Calculated properties

formula	symmetry	system	functional	remark	surface energy [J m⁻²]
Mn3Pt	Pm-3m	(311) surface, 5.4 Å film	HSEsol	doubtful: it includes the strain energy of another functional's geometry	0.49
(10$\bar{1}$0)-oriented rhombohedral AgCuF$_{6}$ surface	R$\bar{3}$, No. 148	6.1 Å film	r²SCAN	doubtful	0.71
(001)-oriented tetragonal Pd$_{4}$As surface	P$\bar{4}$2$_{1}$c, No. 114	8.5 Å film	PBEsol	-	1.71
(100)-oriented tetragonal CaGa$_{4}$ surface	I4/mmm, No. 139	10.8 Å film	r²SCAN	-	0.73
(010)-oriented monoclinic Cs$_{2}$Al$_{2}$P$_{2}$S surface	C2/m, No. 12	5.9 Å film	HSE06	-	0.45
(010)-oriented orthorhombic La$_{3}$Al$_{2}$Sn$_{2}$ surface	Immm, No. 71	11.4 Å film	N12	doubtful: it includes the strain energy of another functional's geometry	1.20
(110)-oriented tetragonal HgZnO$_{2}$ surface	I$\bar{4}$2d, No. 122	8.8 Å film	LDA	doubtful: it includes the strain energy of another functional's geometry	0.64
(110)-oriented tetragonal W$_{2}$Rh$_{3}$Zn surface	P4/mmm, No. 123	5.9 Å film	PET-MAD-S 1.6 (machine-learned potential)	-	2.91
(100)-oriented orthorhombic RbAgO$_{2}$ surface	Cmcm, No. 63	7.0 Å film	MACE-MPA-0+D3(BJ) (machine-learned potential)	-	0.37
(101)-oriented tetragonal SrNi$_{2}$Ge$_{2}$ surface	I4/mmm, No. 139	7.6 Å film	PBEsol	-	1.14
(11$\bar{2}$0)-oriented trigonal PtCoGe surface	P3m1, No. 156	6.1 Å film	r²SCAN	-	1.35
(100)-oriented tetragonal ScCoBN surface	P4/nmm, No. 129	6.6 Å film	HSE06	doubtful: it includes the strain energy of another functional's geometry	2.50
(100)-oriented tetragonal RbCaCl$_{3}$ surface	P4/mbm, No. 127	11.0 Å film	HSE06	-	0.25
(0001)-oriented rhombohedral BaPb$_{3}$ surface	R$\bar{3}$m, No. 166	14.2 Å film	MACE-MPA-0 (machine-learned potential)	-	0.31
Co2TlSe2	I4/mmm	(101) surface, 3.6 Å film	PBEsol	-	0.65
(11$\bar{2}$0)-oriented hexagonal BaCuSi surface	P$\bar{6}$m2, No. 187	6.2 Å film	PBEsol	-	0.85